First-principles data

According to r²SCAN+rVV10 and r²SCAN, BaV2F12 (C2) (remark: signs depend on the cell's orientation) has a piezoelectric stress constant (e34) of -0.02 C m⁻² and a piezoelectric stress constant (e36) of 0.04 C m⁻².